DFT results

ωB97X-D3(BJ) predicts that the gas-phase oxidative addition Rh(C2H4)Cp + SiHCl3 → RhH(SiCl3)(C2H4)Cp has a q_Hirshfeld(Rh) in the product of 0.29 e.
ωB97X-D3(BJ) predicts that the gas-phase reaction of the precursor Rh(C2H4)(acac) with the co-reactant HF, giving RhH(C2H4)(acac)F by oxidative addition (acac: acetylacetonate) (remark: a species has a lower, rearranged form) has a q_Hirshfeld(Rh) in the product of 0.49 e.
ωB97X-D3(BJ) predicts that the gas-phase oxidative addition of N2H4 to RhH(PF3)3 to form RhH(NH2)2(PF3)3 (remark: a species has a lower, rearranged form; a species is a high-lying quintet, not what would really form) has a q_Hirshfeld(Rh) in the product of 0.14 e.